Computed values

HSE06 hybrid DFT gives InAl5 [P4/mmm] a lowest ω_opt(Γ) (< 0 if imaginary) of 19.95 cm^-1.

HSE06 hybrid DFT gives V2Al [Cmcm] (pressurized to 6 GPa) a lowest ω_opt(Γ) (< 0 if imaginary) of -83.49 cm^-1.

GGA-PBEsol predicts that Ba2SnO4 [P21/m] (pressurized to 4 GPa) has a lowest ω_opt(Γ) (< 0 if imaginary) of -68.06 cm^-1, an average high-frequency dielectric constant of 3.869 and a long-wavelength refractive index n∞ averaged over polarisation directions of 1.967.

GGA-PBEsol gives Ir2PtAl4 [R-3m] a lowest ω_opt(Γ) (< 0 if imaginary) of 95.26 cm^-1.